Task: estimate the rev-vdW-DF2 result for atomic boron incorporated interstitially just below the (100)-oriented Ir surface (1.7 B atoms/nm², most stable site up to 2.15 Å deep) (remark: the real surface reconstructs, unlike this one; a host atom moved far off its site).
Answer: greatest distance moved by a host atom 1.32 angstrom and host-lattice distortion energy E_dist 2.26 eV